Simulation summary

CrAl [Fd-3m, No. 227] by DFT-LDA -> largest spin moment on one atom 1.256 μB
Fe2Mg2OTe3 [P-4m2, No. 115], ↑↑↓↓ spin order by sX-LDA -> largest spin moment on one atom 3.777 μB